First-principles data

Crystal	Symmetry	Method	Computed VBM–CBM gap [eV]
Cu2C3N6H6Br2	No. 11	HSE06	4.1